{"compound": "GeSSe", "space_group": "P-3m1", "method": "r2SCAN+D3(BJ)", "mean density of states in a window of roughly ±0.4 eV centred on E_F [states/eV per atom]": 0.149}